Relaxed structures from a DFT study of Ni on Hf's site in HfSiO4 (I41/amd)

They can include metastable forms and reference structures, such as a clean host or a free molecule. Learned potentials proposed many of the starting structures, and made any amorphous part.

A periodic cell (Hf29NiO120Si30, charge -3, net moment 1 μB), relaxed in HSE06:
180
Lattice="9.8718 3.2906 8.9562 3.2906 -9.8718 -8.9562 -3.2906 9.8718 -8.9562" pbc="T T T"
O -0.002 0.299 -16.481
Si 0 1.645 -15.649
O 1.234 -1.721 -15.215
O 1.213 1.645 -14.533
Hf 3.274 1.644 -14.184
O 3.291 -0.436 -13.765
O 0.006 3.738 -13.1
Si 3.293 -1.646 -12.686
Hf 0 1.645 -12.694
O 2.084 -4.954 -12.282
O 2.08 1.642 -12.25
O 4.502 1.627 -12.272
O 2.075 -1.627 -11.617
O 4.508 -1.621 -11.615
Si 3.291 -4.958 -11.178
Si 3.298 1.637 -11.188
Hf 0.007 4.94 -11.202
O -0.005 0.431 -10.775
O 6.59 0.425 -10.777
O 6.564 2.839 -10.796
O 0.005 2.859 -10.775
O 3.292 -3.674 -10.18
O 3.288 -6.094 -10.058
O 3.296 0.428 -10.108
O 3.293 2.851 -10.114
Ni 3.29 -8.227 -9.703
Hf 3.288 -1.666 -9.698
Si 0 1.645 -9.702
Si 6.584 1.644 -9.705
Hf 3.311 4.933 -9.707
O 1.205 -1.648 -9.291
O 5.372 -1.645 -9.286
O -1.206 4.939 -9.291
O 1.217 4.941 -9.297
O 5.319 4.938 -9.225
O 5.386 -4.917 -8.612
O 1.214 1.641 -8.629
O 5.365 1.648 -8.637
O 7.776 1.626 -8.612
O -1.194 8.209 -8.609
Hf 3.291 -5.02 -8.236
Si 6.581 -1.645 -8.208
Hf 3.295 1.638 -8.203
Si 0.008 4.943 -8.217
Si 6.603 4.937 -8.228
O 3.287 -2.869 -7.819
O 3.292 -0.444 -7.785
O 3.272 3.721 -7.788
O 3.266 6.154 -7.79
O 3.292 -6.88 -7.525
O 0.004 3.725 -7.155
O 6.6 -2.855 -7.131
O 6.563 -0.436 -7.131
O 6.599 3.729 -7.124
O 0.018 6.147 -7.134
O 6.604 6.145 -7.125
Hf 6.57 -4.942 -6.716
Si 3.292 -1.676 -6.727
Hf 0 1.645 -6.71
Hf 6.592 1.651 -6.716
Si 3.291 4.938 -6.72
Hf -0.015 8.229 -6.712
O 2.056 -4.86 -6.259
O 4.531 -4.859 -6.258
O 2.093 1.64 -6.305
O 4.508 1.647 -6.328
O 8.632 1.568 -6.258
O 2.078 8.235 -6.3
O 4.503 8.218 -6.3
O 4.506 -1.684 -5.651
O 8.656 -1.607 -5.651
O 4.508 4.958 -5.653
O 2.08 -1.663 -5.649
O 2.082 4.936 -5.64
O 8.659 4.936 -5.577
Si 3.294 -4.917 -5.223
Hf 6.581 -1.645 -5.224
Si 3.31 1.642 -5.226
Si 9.869 1.626 -5.223
Hf 0.001 4.919 -5.221
Hf 6.598 4.937 -5.228
Si 3.291 8.226 -5.224
O 0 0.432 -4.872
O 0 2.858 -4.872
O 6.599 -6.147 -4.8
O 6.62 -3.72 -4.798
O 6.543 0.429 -4.798
O 6.564 2.856 -4.8
O 0.022 7.009 -4.796
O 6.581 7.018 -4.808
O 9.795 -3.696 -4.191
O 3.367 0.405 -4.191
O 3.367 2.88 -4.19
O 3.289 -3.718 -4.121
O 9.873 0.428 -4.121
O 9.866 2.843 -4.144
O 3.283 7.014 -4.149
O 3.299 9.439 -4.149
Si 0 1.645 -3.755
Si 6.611 -4.934 -3.722
Hf 9.878 -1.656 -3.733
Hf 3.285 -1.635 -3.733
Si 6.551 1.644 -3.722
Hf 3.288 4.92 -3.737
Si 6.579 8.227 -3.729
O 5.372 -1.664 -3.318
O 1.207 -1.627 -3.325
O 7.791 -1.627 -3.318
O 1.209 4.913 -3.324
O 7.792 4.94 -3.294
O 5.37 4.954 -3.316
O 1.346 1.644 -2.924
O 5.38 -4.934 -2.664
O 7.783 1.644 -2.664
O 5.363 8.202 -2.659
O 7.796 8.209 -2.661
O 7.805 -4.939 -2.63
O 5.357 1.649 -2.63
Hf 9.956 -4.936 -2.213
Si 6.581 -1.645 -2.241
Hf 3.207 1.645 -2.213
Hf 9.864 1.641 -2.246
Si 6.574 4.944 -2.232
Hf 3.291 8.227 -2.241
O 3.288 -2.862 -1.812
O 9.853 -2.84 -1.837
O 3.31 -0.45 -1.837
O 9.874 -0.429 -1.812
O 3.308 3.742 -1.84
O 3.281 6.156 -1.821
O 6.581 -2.855 -1.163
O 6.582 -0.436 -1.163
O 6.578 3.73 -1.158
O 6.576 6.153 -1.152
O 6.579 10.255 -1.224
Hf 6.561 1.648 -0.751
Si 3.292 -1.643 -0.743
Si 9.87 -1.648 -0.743
Si 3.288 4.937 -0.749
Hf 6.584 8.247 -0.742
O 11.029 -4.938 -0.391
O 2.133 1.647 -0.391
O 4.553 1.643 -0.269
O 8.655 1.64 -0.341
O 4.5 8.226 -0.33
O 8.652 -1.654 0.328
O 4.51 -1.636 0.328
O 11.066 -1.628 0.347
O 4.507 4.933 0.319
O 8.658 4.941 0.327
Hf 6.581 -1.645 0.748
Si 3.269 1.644 0.729
Si 9.863 1.638 0.739
Hf 6.581 11.601 0.72
Hf 6.577 4.943 0.754
O 6.585 9.451 1.137
O 6.605 0.428 1.166
O 6.599 2.86 1.168
O 6.579 7.025 1.171
O 3.268 0.436 1.831
O 9.854 0.434 1.823
O 3.273 2.852 1.833
O 9.868 2.856 1.801
Hf 9.887 -1.648 2.244
Si 6.581 1.643 2.237
Si 6.58 8.257 2.229
O 5.364 4.935 2.629
O 7.779 4.942 2.652
O 5.363 1.624 3.303
O 7.79 1.645 3.316
O 7.792 8.244 3.307
Hf 9.871 1.662 3.736
Si 6.562 4.939 3.731
O 9.85 -0.428 4.161
O 6.505 3.702 4.766
Hf 6.584 1.661 5.219
O 8.663 1.668 5.633
O 8.525 4.938 6.032
Si 9.871 1.667 6.735
O 9.874 2.803 7.854

A periodic cell (Hf29NiO120Si30, charge -2, net moment 2 μB), relaxed in HSE06:
180
Lattice="9.8718 3.2906 8.9562 3.2906 -9.8718 -8.9562 -3.2906 9.8718 -8.9562" pbc="T T T"
O -0.001 0.337 -16.556
Si 0 1.645 -15.662
O 1.228 -1.699 -15.227
O 1.211 1.645 -14.547
Hf 3.274 1.644 -14.183
O 3.293 -0.437 -13.761
O 0.004 3.737 -13.099
Si 3.292 -1.649 -12.685
Hf 0 1.645 -12.698
O 2.084 -4.959 -12.282
O 2.08 1.64 -12.255
O 4.503 1.632 -12.27
O 2.077 -1.645 -11.612
O 4.505 -1.641 -11.61
Si 3.292 -4.978 -11.185
Si 3.296 1.633 -11.188
Hf 0.008 4.94 -11.201
O -0.004 0.43 -10.779
O 6.587 0.428 -10.778
O 6.568 2.843 -10.789
O 0.004 2.86 -10.779
O 3.292 -3.724 -10.153
O 3.29 -6.157 -10.093
O 3.295 0.421 -10.111
O 3.297 2.847 -10.113
Hf 3.287 -1.679 -9.698
Si 0 1.645 -9.709
Si 6.583 1.643 -9.703
Hf 3.314 4.931 -9.703
O 1.204 -1.654 -9.292
O 5.371 -1.648 -9.286
O -1.204 4.944 -9.292
O 1.221 4.941 -9.294
O 5.362 4.935 -9.255
O 5.381 -4.926 -8.616
O 1.213 1.641 -8.633
O 5.367 1.643 -8.63
O 7.782 1.635 -8.616
O -1.199 8.219 -8.615
Hf 3.291 -5.024 -8.226
Si 6.581 -1.645 -8.207
Hf 3.296 1.633 -8.207
Si 0.01 4.944 -8.218
Si 6.627 4.935 -8.226
O 3.289 -2.873 -7.813
O 3.29 -0.447 -7.79
O 3.288 3.72 -7.793
O 3.287 6.148 -7.794
O 3.291 -6.918 -7.599
O 0.004 3.727 -7.153
O 6.593 -2.855 -7.13
O 6.569 -0.435 -7.13
O 6.601 3.727 -7.126
O 0.015 6.149 -7.134
O 6.602 6.144 -7.127
Hf 6.571 -4.942 -6.715
Si 3.291 -1.674 -6.726
Hf 0 1.645 -6.732
Hf 6.591 1.651 -6.715
Si 3.297 4.934 -6.719
Hf -0.013 8.233 -6.715
O 2.063 -4.882 -6.271
O 4.523 -4.881 -6.27
O 2.086 1.641 -6.308
O 4.504 1.644 -6.312
O 8.64 1.591 -6.27
O 2.079 8.23 -6.301
O 4.502 8.223 -6.301
O 2.078 -1.662 -5.648
O 4.502 -1.668 -5.645
O 8.66 -1.623 -5.645
O 2.083 4.936 -5.645
O 4.507 4.942 -5.645
O 8.661 4.936 -5.591
Si 3.293 -4.921 -5.224
Hf 6.581 -1.645 -5.224
Si 3.298 1.643 -5.225
Si 9.87 1.631 -5.224
Hf 0.002 4.933 -5.227
Hf 6.598 4.937 -5.227
Si 3.291 8.226 -5.225
O 0 0.433 -4.863
O 0 2.857 -4.863
O 6.597 -6.147 -4.801
O 6.609 -3.721 -4.799
O 6.553 0.431 -4.799
O 6.566 2.857 -4.801
O 0.015 7.009 -4.801
O 6.579 7.019 -4.805
O 9.848 -3.712 -4.166
O 3.314 0.421 -4.166
O 3.314 2.865 -4.166
O 3.291 -3.719 -4.128
O 9.871 0.428 -4.128
O 9.868 2.844 -4.143
O 3.287 7.015 -4.148
O 3.294 9.439 -4.148
Si 0 1.645 -3.778
Si 6.605 -4.935 -3.723
Hf 9.878 -1.652 -3.732
Hf 3.285 -1.638 -3.732
Si 6.557 1.645 -3.723
Hf 3.289 4.926 -3.734
Si 6.58 8.231 -3.729
O 5.37 -1.655 -3.317
O 1.207 -1.622 -3.326
O 7.792 -1.635 -3.317
O 1.21 4.911 -3.325
O 5.369 4.95 -3.314
O 7.791 4.941 -3.299
O 1.257 1.645 -2.784
O 5.383 -4.936 -2.657
O 7.78 1.645 -2.657
O 5.367 8.222 -2.654
O 7.795 8.226 -2.656
O 7.808 -4.94 -2.637
O 5.355 1.649 -2.637
Hf 9.926 -4.936 -2.206
Si 6.581 -1.645 -2.24
Hf 3.236 1.646 -2.206
Hf 9.864 1.641 -2.245
Si 6.575 4.949 -2.232
Hf 3.291 8.227 -2.239
O 3.289 -2.858 -1.817
O 9.858 -2.846 -1.832
O 3.304 -0.444 -1.832
O 9.873 -0.432 -1.817
O 3.304 3.738 -1.833
O 3.285 6.153 -1.822
O 6.584 -2.856 -1.162
O 6.578 -0.434 -1.162
O 6.575 3.734 -1.157
O 6.577 6.16 -1.155
O 6.58 10.305 -1.197
Ni 0 1.645 -1.074
Si 3.292 -1.643 -0.744
Si 9.871 -1.647 -0.744
Hf 6.558 1.65 -0.747
Si 3.289 4.938 -0.746
Hf 6.584 8.26 -0.742
O 11.077 -4.937 -0.374
O 2.086 1.646 -0.374
O 4.51 1.646 -0.299
O 8.65 1.64 -0.338
O 4.501 8.229 -0.33
O 4.508 -1.641 0.329
O 8.654 -1.65 0.329
O 11.071 -1.638 0.341
O 4.505 4.938 0.327
O 8.659 4.94 0.324
Hf 6.581 -1.645 0.748
Si 3.245 1.646 0.731
Si 9.862 1.637 0.738
Hf 6.576 4.948 0.749
Hf 6.581 11.605 0.73
O 6.583 9.455 1.143
O 6.585 0.433 1.163
O 6.584 2.862 1.163
O 6.582 7.029 1.166
O 3.27 0.438 1.829
O 9.857 0.432 1.822
O 3.27 2.854 1.83
O 9.868 2.854 1.804
Hf 9.885 -1.651 2.241
Si 6.575 1.647 2.237
Si 6.581 8.255 2.23
O 5.368 4.938 2.644
O 7.786 4.94 2.648
O 5.365 1.639 3.312
O 7.789 1.645 3.311
O 7.794 8.243 3.308
Hf 9.87 1.648 3.729
Si 6.574 4.939 3.731
O 9.856 -0.428 4.155
O 6.558 3.716 4.79
Hf 6.582 1.655 5.222
O 8.662 1.67 5.631
O 8.614 4.936 6.172
Si 9.87 1.688 6.728
O 9.872 2.866 7.82

A periodic cell (Hf29NiO120Si30, charge -1, net moment 3 μB), relaxed in HSE06:
180
Lattice="9.8718 3.2906 8.9562 3.2906 -9.8718 -8.9562 -3.2906 9.8718 -8.9562" pbc="T T T"
O -0.001 0.472 -16.764
Si -0.001 1.668 -15.68
O 1.212 -1.63 -15.254
O 1.205 1.6 -14.571
Hf 3.27 1.641 -14.185
O 3.298 -0.441 -13.764
O 0.003 3.729 -13.114
Si 3.29 -1.653 -12.685
Hf -0.001 1.642 -12.7
O 2.086 -4.98 -12.269
O 2.079 1.641 -12.264
O 4.501 1.635 -12.272
O 2.077 -1.653 -11.61
O 4.503 -1.654 -11.609
Si 3.293 -5.018 -11.169
Si 3.293 1.632 -11.191
Hf 0.01 4.937 -11.198
O -0.004 0.432 -10.777
O 6.582 0.43 -10.78
O 6.574 2.848 -10.785
O 0.002 2.86 -10.783
O 3.292 -6.207 -10.073
O 3.291 -3.757 -10.141
O 3.291 0.419 -10.115
O 3.299 2.847 -10.114
Hf 3.287 -1.683 -9.702
Si -0.001 1.648 -9.708
Si 6.581 1.642 -9.703
Hf 3.319 4.93 -9.698
O 1.2 -1.653 -9.292
O 5.372 -1.648 -9.286
O -1.2 4.94 -9.288
O 1.228 4.935 -9.286
O 5.418 4.937 -9.277
O 5.381 -4.92 -8.615
O 1.211 1.647 -8.63
O 5.369 1.642 -8.624
O 7.788 1.639 -8.624
O -1.206 8.223 -8.621
Hf 3.291 -4.989 -8.217
Si 6.583 -1.643 -8.207
Hf 3.293 1.633 -8.211
Si 0.013 4.94 -8.211
Si 6.67 4.937 -8.228
O 3.29 -2.858 -7.815
O 3.289 -0.439 -7.792
O 3.303 3.721 -7.796
O 3.303 6.144 -7.796
O 3.29 -6.869 -7.567
O 6.594 -2.851 -7.126
O 6.579 -0.43 -7.13
O 0.006 3.726 -7.135
O 6.62 3.726 -7.141
O 0.009 6.149 -7.131
O 6.63 6.144 -7.136
Hf 6.569 -4.935 -6.714
Si 3.29 -1.661 -6.724
Hf 0 1.644 -6.729
Hf 6.585 1.652 -6.718
Si 3.302 4.932 -6.717
Hf -0.006 8.231 -6.719
O 2.061 -4.856 -6.269
O 4.524 -4.856 -6.268
O 2.079 1.644 -6.306
O 4.501 1.647 -6.301
O 8.657 1.66 -6.298
O 2.079 8.226 -6.302
O 4.503 8.223 -6.304
O 2.077 -1.658 -5.646
O 4.501 -1.654 -5.641
O 8.666 -1.634 -5.64
O 2.086 4.936 -5.643
O 4.512 4.932 -5.642
O 8.665 4.891 -5.615
Si 3.293 -4.915 -5.224
Hf 6.584 -1.647 -5.223
Si 3.289 1.643 -5.223
Si 9.87 1.649 -5.225
Hf 0.004 4.931 -5.215
Hf 6.598 4.935 -5.229
Si 3.292 8.225 -5.226
O 6.589 -6.149 -4.805
O 6.61 -3.721 -4.794
O -0.001 0.426 -4.835
O 6.573 0.435 -4.805
O 0 2.845 -4.824
O 6.563 2.857 -4.805
O -0.001 7.007 -4.805
O 6.584 7.015 -4.808
O 3.285 0.43 -4.151
O 9.872 0.431 -4.152
O 3.295 -3.721 -4.12
O 9.882 -3.724 -4.147
O 9.867 2.845 -4.129
O 3.28 2.855 -4.147
O 3.289 7.013 -4.148
O 3.291 9.437 -4.149
Si -0.001 1.63 -3.754
Si 6.599 -4.939 -3.724
Hf 3.288 -1.645 -3.73
Hf 9.881 -1.648 -3.73
Si 6.564 1.646 -3.726
Hf 3.289 4.931 -3.728
Si 6.581 8.227 -3.729
O 1.208 -1.638 -3.326
O 5.372 -1.649 -3.316
O 7.796 -1.639 -3.315
O 1.21 4.893 -3.313
O 5.368 4.943 -3.314
O 7.791 4.94 -3.308
O 1.207 1.615 -2.684
O 7.778 1.646 -2.651
O 5.37 8.225 -2.651
O 7.794 8.23 -2.653
O 5.384 -4.94 -2.649
O 7.807 -4.944 -2.64
O 5.355 1.645 -2.643
Hf 9.902 -4.935 -2.215
Si 6.583 -1.646 -2.238
Hf 3.259 1.647 -2.215
Hf 9.863 1.644 -2.242
Si 6.577 4.945 -2.235
Hf 3.291 8.225 -2.237
O 3.293 -2.859 -1.816
O 9.865 -2.85 -1.826
O 3.296 -0.441 -1.828
O 9.871 -0.433 -1.827
O 3.298 3.733 -1.825
O 3.29 6.15 -1.823
O 6.588 -2.859 -1.161
O 6.573 -0.434 -1.161
O 6.573 3.73 -1.159
O 6.58 6.157 -1.156
O 6.58 10.32 -1.173
Ni 0 1.543 -0.94
Si 3.292 -1.645 -0.744
Si 9.871 -1.643 -0.745
Hf 6.551 1.649 -0.743
Si 3.291 4.939 -0.743
Hf 6.587 8.25 -0.741
O 11.142 -4.933 -0.382
O 2.019 1.649 -0.381
O 4.453 1.65 -0.322
O 8.643 1.643 -0.334
O 4.504 8.231 -0.329
O 4.505 -1.643 0.333
O 8.654 -1.645 0.328
O 11.072 -1.63 0.34
O 4.506 4.939 0.332
O 8.659 4.942 0.327
Hf 6.583 -1.646 0.748
Si 3.201 1.648 0.729
Si 9.858 1.641 0.739
Hf 6.577 4.948 0.748
Hf 6.581 11.589 0.729
O 6.565 0.437 1.158
O 6.567 2.86 1.158
O 6.586 7.031 1.164
O 6.586 9.461 1.157
O 3.252 0.436 1.816
O 9.853 0.436 1.823
O 3.239 2.855 1.821
O 9.866 2.856 1.81
Hf 9.886 -1.647 2.238
Si 6.566 1.648 2.236
Si 6.586 8.252 2.235
O 7.791 4.938 2.65
O 5.37 4.939 2.655
O 5.356 1.646 3.312
O 7.782 1.646 3.308
O 7.799 8.238 3.315
Hf 9.867 1.637 3.724
Si 6.581 4.937 3.733
O 9.853 -0.431 4.154
O 6.584 3.722 4.805
Hf 6.577 1.648 5.222
O 8.658 1.655 5.629
O 8.664 4.906 6.272
Si 9.869 1.669 6.713
O 9.871 2.862 7.801

A periodic cell (Hf29NiO120Si30, charge +1, net moment 3 μB), relaxed in HSE06:
180
Lattice="9.8718 3.2906 8.9562 3.2906 -9.8718 -8.9562 -3.2906 9.8718 -8.9562" pbc="T T T"
O 0.003 0.392 -16.613
Si 0.009 1.687 -15.629
O 1.21 -1.681 -15.252
O 1.217 1.694 -14.565
Hf 3.297 1.639 -14.176
O 3.282 -0.449 -13.743
O -0.003 3.734 -13.07
Si 3.284 -1.68 -12.688
Hf 0.004 1.644 -12.664
O 2.102 -5.07 -12.316
O 2.08 1.637 -12.26
O 4.501 1.624 -12.273
O 2.091 -1.714 -11.58
O 4.483 -1.716 -11.588
Si 3.371 -5.174 -11.343
Si 3.296 1.638 -11.195
Hf 0.006 4.948 -11.185
O 0.008 0.42 -10.779
O 6.575 0.422 -10.771
O 6.571 2.843 -10.78
O -0.001 2.853 -10.773
O 3.303 -4.23 -10.064
O 3.297 0.412 -10.12
O 3.304 2.842 -10.113
Hf 3.287 -1.61 -9.714
Si 0.001 1.636 -9.707
Si 6.582 1.638 -9.697
Hf 3.327 4.94 -9.714
Ni 3.256 -8.475 -9.293
O 1.219 -1.666 -9.281
O 5.351 -1.663 -9.285
O 5.449 4.933 -9.288
O -1.206 4.96 -9.311
O 1.235 4.954 -9.309
O 5.354 -4.979 -8.596
O 1.218 1.633 -8.637
O 5.373 1.637 -8.614
O 7.796 1.648 -8.621
O -1.216 8.235 -8.621
Si 6.571 -1.653 -8.209
Hf 3.299 1.662 -8.204
Si 6.669 4.928 -8.214
Si 0.014 4.954 -8.248
Hf 3.295 -4.905 -8.067
O 3.3 -7.02 -7.823
O 3.291 -2.841 -7.822
O 3.276 -0.43 -7.807
O 3.341 3.734 -7.818
O 3.331 6.155 -7.822
O 0.008 3.734 -7.192
O 0.007 6.16 -7.165
O 6.559 -2.866 -7.134
O 6.576 -0.44 -7.134
O 6.634 3.721 -7.127
O 6.631 6.14 -7.132
Hf -0.001 1.65 -6.761
Hf 6.591 -4.949 -6.718
Si 3.284 -1.63 -6.719
Hf 6.583 1.64 -6.71
Si 3.326 4.947 -6.745
Hf -0.004 8.236 -6.721
O 2.079 -4.913 -6.255
O 4.496 -4.918 -6.254
O 4.497 1.623 -6.286
O 8.657 1.609 -6.287
O 2.081 1.696 -6.324
O 2.075 8.225 -6.308
O 4.498 8.236 -6.309
O 8.651 -1.639 -5.651
O 2.1 4.941 -5.697
O 4.526 4.951 -5.653
O 2.076 -1.654 -5.641
O 4.49 -1.623 -5.639
O 8.669 4.988 -5.61
Hf 0.007 4.951 -5.315
Si 3.287 -4.921 -5.17
Hf 6.581 -1.648 -5.226
Si 9.873 1.627 -5.215
Si 3.273 1.668 -5.225
Hf 6.595 4.939 -5.221
Si 3.286 8.236 -5.231
O -0.101 2.881 -4.933
O 6.596 -6.152 -4.813
O 6.585 -3.726 -4.809
O 6.567 0.434 -4.8
O 0.136 0.464 -4.794
O 6.578 2.859 -4.801
O -0.016 7.001 -4.825
O 6.572 7.025 -4.808
O 9.8 -3.724 -4.184
O 3.321 2.878 -4.151
O 3.3 7.022 -4.156
O 3.288 -3.703 -4.117
O 9.875 0.422 -4.127
O 3.18 0.483 -4.108
O 9.881 2.848 -4.146
O 3.278 9.438 -4.143
Si -0.174 1.711 -3.832
Hf 3.324 4.954 -3.765
Si 6.582 -4.939 -3.734
Hf 9.874 -1.669 -3.738
Hf 3.282 -1.628 -3.718
Si 6.576 1.646 -3.727
Si 6.577 8.238 -3.73
O 1.249 4.943 -3.443
O 1.206 -1.611 -3.3
O 5.365 -1.626 -3.318
O 7.797 -1.642 -3.318
O 5.376 4.944 -3.314
O 7.797 4.93 -3.307
O 5.371 -4.941 -2.66
O 1.064 2.201 -2.728
O 7.788 8.24 -2.654
O 7.782 -4.937 -2.641
O 5.357 1.649 -2.643
O 7.781 1.642 -2.643
O 5.367 8.231 -2.649
Hf 9.868 -4.956 -2.258
Si 6.583 -1.637 -2.245
Hf 9.86 1.623 -2.234
Hf 3.323 1.674 -2.22
Si 6.584 4.938 -2.234
Hf 3.293 8.222 -2.239
O 9.91 -2.874 -1.825
O 3.292 -2.833 -1.822
O 9.91 -0.454 -1.815
O 3.272 -0.411 -1.826
O 0.39 3.082 -1.797
O 3.268 3.731 -1.824
O 3.258 6.145 -1.825
O 6.588 -2.85 -1.17
O 6.58 -0.427 -1.163
O 6.57 3.723 -1.16
O 6.584 6.152 -1.162
O 6.567 10.35 -1.161
Hf 6.578 8.236 -0.759
Si 9.907 -1.669 -0.739
Si 3.285 -1.624 -0.744
Hf 6.575 1.646 -0.728
Si 3.264 4.939 -0.74
O 1.996 1.583 -0.368
O 11.203 -4.962 -0.332
O 8.663 1.639 -0.329
O 4.443 1.65 -0.336
O 4.49 8.218 -0.334
O 4.501 -1.621 0.327
O 8.682 -1.65 0.328
O 4.488 4.942 0.32
O 8.66 4.923 0.327
O 11.111 -1.707 0.358
Hf 6.586 -1.641 0.732
Si 3.207 1.632 0.732
Hf 6.571 4.935 0.739
Si 9.873 1.636 0.753
Hf 6.58 11.482 0.762
O 6.571 9.426 1.141
O 6.584 0.436 1.155
O 6.565 2.849 1.154
O 6.587 7.011 1.154
O 3.244 0.432 1.829
O 9.88 0.424 1.827
O 3.244 2.846 1.811
O 9.873 2.85 1.831
Hf 9.857 -1.654 2.244
Si 6.577 1.643 2.24
Si 6.572 8.221 2.23
O 5.361 4.937 2.614
O 7.785 4.89 2.661
O 5.359 1.618 3.304
O 7.792 1.656 3.318
O 7.786 8.248 3.298
Hf 9.872 1.653 3.744
Si 6.549 4.919 3.719
O 9.86 -0.419 4.155
O 6.462 3.696 4.773
Hf 6.576 1.65 5.227
O 8.659 1.698 5.646
O 8.48 4.839 6.077
Si 9.864 1.712 6.735
O 9.888 2.921 7.833

A periodic cell (Hf29NiO120Si30, net moment 2 μB), relaxed in HSE06:
180
Lattice="9.8718 3.2906 8.9562 3.2906 -9.8718 -8.9562 -3.2906 9.8718 -8.9562" pbc="T T T"
O -0.002 0.381 -16.6
Si 0.007 1.678 -15.651
O 1.216 -1.683 -15.25
O 1.217 1.691 -14.567
Hf 3.292 1.639 -14.183
O 3.282 -0.448 -13.742
O -0.001 3.738 -13.076
Si 3.286 -1.681 -12.69
Hf 0.004 1.644 -12.683
O 2.103 -5.063 -12.317
O 2.078 1.634 -12.262
O 4.497 1.619 -12.276
O 2.095 -1.717 -11.582
O 4.485 -1.718 -11.59
Si 3.375 -5.165 -11.344
Si 3.293 1.632 -11.197
Hf 0.002 4.945 -11.189
O 0.01 0.418 -10.781
O 6.572 0.414 -10.77
O 6.55 2.83 -10.787
O 0 2.852 -10.777
O 3.303 -4.223 -10.063
O 3.295 0.406 -10.123
O 3.294 2.836 -10.115
Hf 3.29 -1.62 -9.711
Si 0.001 1.635 -9.711
Si 6.575 1.633 -9.699
Hf 3.314 4.938 -9.718
Ni 3.265 -8.408 -9.341
O 1.226 -1.665 -9.279
O 5.351 -1.665 -9.284
O 5.372 4.933 -9.265
O -1.21 4.954 -9.31
O 1.225 4.95 -9.311
O 5.363 -4.977 -8.595
O 1.216 1.631 -8.637
O 5.363 1.634 -8.617
O 7.781 1.636 -8.618
O -1.204 8.225 -8.618
Si 6.57 -1.654 -8.209
Hf 3.296 1.66 -8.202
Si 6.626 4.927 -8.226
Si 0.008 4.952 -8.248
Hf 3.296 -4.926 -8.063
O 3.3 -6.966 -7.765
O 3.295 -2.84 -7.823
O 3.279 -0.43 -7.807
O 3.317 3.729 -7.812
O 3.309 6.157 -7.816
O 0.005 3.732 -7.193
O 0.009 6.157 -7.165
O 6.564 -2.866 -7.133
O 6.567 -0.441 -7.134
O 6.603 3.722 -7.125
O 6.604 6.137 -7.129
Hf -0.001 1.649 -6.757
Hf 6.594 -4.95 -6.717
Si 3.286 -1.633 -6.721
Hf 6.587 1.644 -6.713
Si 3.316 4.946 -6.744
Hf -0.011 8.238 -6.725
O 4.495 1.62 -6.284
O 8.648 1.607 -6.283
O 2.08 1.69 -6.32
O 2.074 8.229 -6.308
O 4.498 8.233 -6.308
O 2.077 -4.891 -6.249
O 4.504 -4.893 -6.247
O 8.651 -1.628 -5.653
O 2.093 4.938 -5.694
O 4.518 4.95 -5.654
O 2.077 -1.653 -5.645
O 4.491 -1.624 -5.638
O 8.669 4.984 -5.611
Hf 0.004 4.952 -5.315
Si 3.289 -4.914 -5.173
Hf 6.582 -1.646 -5.226
Si 9.873 1.628 -5.225
Si 3.272 1.666 -5.219
Hf 6.599 4.937 -5.232
Si 3.284 8.235 -5.232
O -0.097 2.882 -4.934
O 6.596 -6.151 -4.814
O 6.595 -3.724 -4.807
O 6.565 0.432 -4.8
O 0.136 0.463 -4.788
O 6.578 2.859 -4.8
O -0.013 7.002 -4.827
O 6.576 7.021 -4.812
O 9.799 -3.715 -4.186
O 3.322 2.88 -4.152
O 3.298 7.021 -4.158
O 3.288 -3.701 -4.112
O 9.877 0.424 -4.131
O 3.176 0.482 -4.104
O 9.885 2.846 -4.148
O 3.278 9.437 -4.144
Si -0.171 1.714 -3.827
Hf 3.328 4.951 -3.765
Si 6.588 -4.939 -3.733
Hf 9.873 -1.669 -3.74
Hf 3.279 -1.627 -3.718
Si 6.577 1.646 -3.728
Si 6.576 8.231 -3.731
O 1.251 4.959 -3.443
O 1.205 -1.638 -3.313
O 5.367 -1.63 -3.32
O 7.796 -1.636 -3.32
O 5.381 4.948 -3.317
O 7.801 4.931 -3.308
O 5.368 -4.941 -2.667
O 7.789 1.641 -2.65
O 1.072 2.217 -2.737
O 5.363 8.217 -2.655
O 7.79 8.229 -2.66
O 7.782 -4.94 -2.638
O 5.366 1.648 -2.642
Hf 9.878 -4.956 -2.216
Si 6.583 -1.637 -2.245
Hf 9.866 1.626 -2.241
Hf 3.326 1.672 -2.193
Si 6.588 4.941 -2.236
Hf 3.296 8.222 -2.242
O 9.889 -2.86 -1.832
O 3.292 -2.841 -1.82
O 3.293 -0.423 -1.833
O 9.913 -0.446 -1.813
O 0.4 3.101 -1.807
O 3.29 3.741 -1.83
O 3.259 6.149 -1.823
O 6.583 -2.85 -1.171
O 6.588 -0.427 -1.165
O 6.579 3.725 -1.162
O 6.586 6.151 -1.159
O 6.564 10.305 -1.182
Hf 6.576 8.243 -0.752
Si 9.904 -1.663 -0.739
Si 3.29 -1.63 -0.745
Hf 6.591 1.648 -0.733
Si 3.27 4.941 -0.74
O 11.093 -4.955 -0.368
O 2.092 1.597 -0.399
O 8.675 1.641 -0.331
O 4.508 1.652 -0.322
O 4.487 8.215 -0.334
O 4.508 -1.622 0.325
O 8.679 -1.646 0.328
O 4.495 4.946 0.321
O 8.662 4.925 0.325
O 11.106 -1.702 0.359
Hf 6.586 -1.642 0.734
Si 3.251 1.635 0.725
Hf 6.575 4.94 0.743
Hf 6.578 11.54 0.73
Si 9.88 1.636 0.755
O 6.57 9.442 1.136
O 6.599 0.436 1.158
O 6.582 2.855 1.157
O 6.586 7.018 1.159
O 3.267 0.435 1.828
O 9.881 0.424 1.827
O 3.27 2.846 1.813
O 9.876 2.851 1.831
Hf 9.859 -1.66 2.243
Si 6.584 1.646 2.239
Si 6.571 8.241 2.225
O 5.365 4.938 2.617
O 7.787 4.895 2.664
O 5.364 1.619 3.302
O 7.796 1.658 3.316
O 7.786 8.255 3.295
Hf 9.873 1.647 3.75
Si 6.553 4.923 3.727
O 9.855 -0.427 4.153
O 6.469 3.695 4.773
Hf 6.577 1.654 5.225
O 8.66 1.675 5.634
O 8.473 4.854 6.068
Si 9.864 1.685 6.734
O 9.891 2.862 7.823
